DFT results

monoclinic Sr$_2$Co$_2$O$_5$ [No. 8], manganese at the cobalt position (Mn$_{Co}$) (site 1 of 2), substituted fraction x = 1/8
functional: DFT-PBEsol
density of states N(E) averaged over approximately E$_F$ ± 0.4 eV: 0.556 states/eV per atom
spin polarization around the Fermi energy: -45.91 %
total magnetic moment per cell: 17.77 μB
largest single-site spin moment (m$_{max}$): 2.610 μB

orthorhombic MgAg$_2$Cu [No. 69]
functional: vdW-DF
density of states N(E) averaged over approximately E$_F$ ± 0.4 eV: 0.279 states/eV per atom

TaNb$_2$W$_2$Mo, (100) slab, thickness ≈ 10 Å, indices referred to the ordered cell, Co substituted for the outermost Mo
functional: DFT-PBEsol
net magnetization: 0.07 Bohr magnetons per atom

monoclinic Ga$_2$TaNbO$_8$ [No. 3]
functional: DFT-HSE06
mean atomic volume: 10.6 Å³/atom

hexagonal Zr$_6$Ga$_2$Al [No. 189], (10$\bar{1}$0) facet, d$_{slab}$ = 6.5 Å
functional: HSEsol
work function: 3.54 eV

triclinic Ag$_4$In$_4$Se$_3$S$_5$ [No. 1]
functional: MACE-MPA-0 (machine-learned potential)
mean atomic volume: 26.8 Å³/atom

monoclinic Mn$_2$Zr$_3$S$_8$ [No. 12]
functional: GAM
net magnetization: 0.77 Bohr magnetons per atom

monoclinic Pb$_3$SnS$_4$ [No. 11], (010) facet, d$_{slab}$ = 10.3 Å
functional: DFT-r2SCAN
conduction band minimum below the vacuum level: 3.57 eV

rhombohedral La$_2$PbI$_2$ [No. 166], two-dimensional crystal, 2-layer slab
functional: HSEsol
computed E$_g$ (direct): 0.781 eV

orthorhombic TiRhSi [No. 62]
functional: DFT-r2SCAN
length of lattice vector a: 6.256 angstrom
cell length b: 3.805 angstrom
c lattice constant: 7.222 angstrom
crystallographic density D$_x$: 6.911 g/cm3
mean nearest-neighbor separation: 2.478 angstrom
shortest interatomic distance: 2.377 angstrom

tetragonal BaRhIrSn$_2$ [No. 129], (100) facet, d$_{slab}$ = 4.6 Å
functional: DFT-HSE06
density of states N(E) averaged over approximately E$_F$ ± 0.2 eV: 0.470 states/eV per atom

orthorhombic Ti$_6$CuAl$_5$ [No. 65], molybdenum at the titanium position (Mo$_{Ti}$) (next to 6 Al, 2 Cu and 4 Ti), substituted fraction x = 1/18
functional: DFT-PBEsol
substitution energy E$_{sub}$: 0.26 eV